Calculated properties

Ba₂PtAuAs₂ (P6̄m2, no. 187) was studied in r2SCAN+rVV10, where its interband ε2 (0.5 eV) equals 3.4, its interband ε2 (0.75 eV) equals 11, its interband ε2 (1 eV) equals 9.2, its interband ε2 (1.25 eV) equals 18, its interband ε2 (1.5 eV) equals 15 and its interband ε2 (2 eV) equals 9.1.